Simulation summary

Crystal	Case	Theory	Remark	Difference in gas-referenced transition-state energy between the covered and clean surfaces (covered − clean) [eV]
reaction Ru(PhEt)(chd)* + O* → Ru(cyclo[C(CHCH3)CHCHCHCHCH])(chd)* + OH* on Ru(0001) precovered with 7.5 O per nm²	1.59 nm² cell, PhEt: ethylbenzene, chd: 1,3-cyclohexadiene	rev-vdW-DF2	this method missed its lab check on clean surfaces' barriers; the clean surface's cell may differ in width	1.32